First-principles data

Crystal, Symmetry, Case, Functional, Remark, Metastable donor level (+1/0) above E_v [eV], Metastable donor level (+1/0) below E_c [eV]
monoclinic HfO2, P21/c, F on O's site next to Sr on Hf's site, HSE06, the host may rearrange around F_O–Sr_Hf(+1), 1.14, 4.54